Simulation summary

At the r2SCAN level, PbGeSi2O8 [Immm] shows a theoretical E_g (direct) of 2.158 eV.
At the r2SCAN level, KHI2 [I4/mcm] shows a static dielectric constant of 9.8.
According to PBEsol+SOC, Y5In intermetallic [P4/mmm] has a density of states within about 0.2 eV of the Fermi energy of 1.266 states/eV per atom.
According to TM, SrAu2ZnGa intermetallic [I-4m2] has a mean atomic volume of 21.1 Å³ per atom.
According to HSE06+BSE, MgSeO4 [I-4] (+1.5% biaxial strain in the (001) plane, other dimensions held) has an E_b^exc of the direct-exciton ground state of 2.988 eV, an energy of the first bright exciton of 4.638 eV and a BSE refractive index at 589 nm of 1.558.
According to r2SCAN+D3(BJ), the indium aluminum tungsten oxide InAlWO6 [P-31c] has a static dielectric constant of 21.4.
According to PBEsol, Bi2S3 [R-3c] (remark: without LO-TO splitting) has a highest-frequency Γ mode without LO–TO splitting of 284 cm^-1.
At the r2SCAN+rVV10 level, BiSbTe3 [P21/m] (remark: doubtful: it includes the strain energy of another functional's geometry) shows a heat of formation of -0.16 eV per atom.
At the r2SCAN+D3(BJ) level, antimonselite (antimony triselenide) (-2% biaxial strain in the (010) plane) (remark: doubtful) shows a strain energy of 3.254 meV atom⁻¹.
At the RPA@r2SCAN level, the lithium beryllium nitride LiBeN [P63/mmc] shows a heat of formation of -0.95 eV per atom.
According to r2SCAN, the strontium gallium thallium sulfide SrGaTlS4 [P4/nbm] has a density of 4.638 g cm⁻³, an average nearest-neighbour interatomic distance of 2.489 angstrom, a lattice parameter a of 7.467 angstrom, a lattice parameter c of 6.292 angstrom and an average distance from the Tl site to its 4 nearest neighbors of 2.511 angstrom.
According to MACE-MPA-0 (machine-learned potential), the scandium indium tungsten oxide ScInW2O8 [P-3m1] (at 4 GPa) has a mean atomic volume of 17.4 Å³ per atom.
According to PBEsol, SnSi4C [Imm2] (at 12 GPa) (remark: without LO-TO splitting) has a highest-frequency Γ mode without LO–TO splitting of 655 cm^-1.
At the PBEsol level, HgAg2GeSe2Te2 [Fmm2] shows a B_0 of 50 GPa.
According to r2SCAN+SOC, Ga3AlN2PAs [Cm] has an excess enthalpy over a mechanical mixture of I-42m Ga4N2PAs and I-42m Al4N2PAs of -3.732 meV atom⁻¹.
According to r2SCAN, ordered NbMo0.5W0.5 [Imm2] has a mean atomic volume of 16.7 Å³ per atom.
According to HSE06, ScZrGa intermetallic [I4mm] has a theoretical band gap of 0.00 eV.
At the vdW-DF-cx level, Nb6IrPt [Pm-3] shows a heat of formation of -0.41 eV per atom.
At the PET-OMat-S (machine-learned potential) level, Al4BAs5 [R3m] shows a B_0 of 72 GPa.
At the r2SCAN level, the zirconium vanadium nitride ZrV2N3 [P4/nmm] shows a theoretical band gap of 0.00 eV.
At the r2SCAN level, YSH [P-6m2] (-1.6% biaxial strain in the (11-20) plane) shows an out-of-plane strain ε_⊥ for the (11-20) orientation of 0.748 %.
At the HSE06 level, Al3P2As [Imm2] (at 2 GPa) shows a theoretical band gap of 2.12 eV.
At the SevenNet-0 (machine-learned potential) level, Sc4AsS4 [I4/m] shows a lowest optical-branch frequency at the BZ center (negative for an imaginary mode) of 84.84 cm^-1.
According to evGW0@r2SCAN, LiBaBi intermetallic [P63/mmc] (on the lattice of LiBaSb) has a theoretical band gap of 1.22 eV.